AlTa3Zr2 (Cmmm); DFT-r2SCAN; density 10.88 g/cm³; mean distance to the nearest neighbour 2.883 Å; lattice constant a 3.775 Å; lattice constant b 13.38 Å; lattice constant c 4.549 Å; mean distance from Ta to its 8 nearest neighbours 2.939 Å
ZnHg3Se2Te2 (R3m); DFT-r2SCAN; density 7.293 g/cm³; mean distance to the nearest neighbour 2.666 Å; lattice constant a 4.428 Å; lattice constant c 43.45 Å; mean distance from the Hg site to its 4 nearest neighbours 2.729 Å
VTi3O6 (R3); DFT-r2SCAN; density 4.683 g/cm³; mean distance to the nearest neighbour 1.980 Å; lattice constant a 5.063 Å; lattice constant c 13.93 Å; mean distance from V to its 6 nearest neighbours 2.072 Å; mean distance from Ti to its 6 nearest neighbours 2.025 Å
MnGe2I6 (C2/m); r2SCAN+rVV10; density 5.069 g/cm³; mean distance to the nearest neighbour 2.942 Å; lattice constant a 18.33 Å; lattice constant b 4.183 Å; lattice constant c 8.453 Å; β of the conventional cell 103.6 °
AlAsO4 (I4_1/amd); DFT-r2SCAN; density 4.682 g/cm³; mean distance to the nearest neighbour 1.716 Å; lattice constant a 6.156 Å; lattice constant c 6.212 Å; mean distance from Al to its 4 nearest neighbours 1.882 Å; vs lab value: AlAsO4 (P3121): density = 3.25 g/cm³
Ti2Nb2Ru (R-3m); DFT-r2SCAN; density 7.734 g/cm³; mean distance to the nearest neighbour 2.583 Å; lattice constant a 4.608 Å; lattice constant c 13.40 Å; mean distance from Ti to its 4 nearest neighbours 2.677 Å; mean distance from Nb to its 4 nearest neighbours 2.773 Å
Sr2Ta2O7 (C2/m); DFT-HSE06; density 5.497 g/cm³; mean distance to the nearest neighbour 1.967 Å; lattice constant a 6.790 Å; lattice constant b 10.35 Å; lattice constant c 5.702 Å; β of the conventional cell 101.8 °
Fe4RuV (F-43m); DFT-r2SCAN (remark: doubtful); density 8.171 g/cm³; mean distance to the nearest neighbour 2.516 Å; lattice constant a 6.732 Å; mean distance from the V site to its 16 nearest neighbours 2.822 Å